* InGa3N2As2 (P3m1), (11-20) surface, 5.4 Å film: r²SCAN (remark: doubtful: the cells may differ in a second way, such as a distortion that only some of them made, so their differences needn't come from the stated change) surface energy 0.23 J/m2
* (001)-oriented NbHf₂C₃ surface (I4/mmm), 6.8 Å thick: HSE (remark: doubtful: it includes the strain energy of another functional's geometry) surface energy 1.85 J/m2
* (110)-oriented CuY₃ surface (P4/mmm), 9.8 Å thick: r²SCAN surface energy 0.99 J/m2
* Sr2PtSn6 (P-3m1), (0001) surface, 18.0 Å film: HSE (remark: doubtful: it includes the strain energy of another functional's geometry) surface energy 0.65 J/m2
* (110)-oriented In₅NiCo₄ surface (P4/mmm), 8.7 Å thick: MACE-MPA-0 (machine-learned potential) surface energy 1.10 J/m2
* Cu2SiS3 (Cmc21), (100) surface, 5.4 Å film: GGA-PBEsol surface energy 0.32 J/m2
* Zn2ZrF8 (C2/m), (110) surface, 11.2 Å film: HSE surface energy 0.70 J/m2
* (100)-oriented Zn₅S₂SeTe₂ surface (I4̄m2), 8.1 Å thick: GGA-PBEsol surface energy 0.36 J/m2